Simulation summary

IrSiS (space group No. 14)
functional: DFT-HSE06
computed least direct gap: 1.95 eV
computed band gap with spin-orbit coupling: 1.75 eV
computed least direct gap with spin-orbit coupling: 1.86 eV

TaNb₆Bi (space group No. 200)
functional: DFT-r2SCAN
states at the Fermi level per eV per atom of its element (Ta 5d): 0.58
states at the Fermi level per eV per atom of its element (Nb 4d): 0.47
states at the Fermi level per eV per atom of its element (Bi 6s): 0.008
states at the Fermi level per eV per atom of its element (Bi 6p): 0.030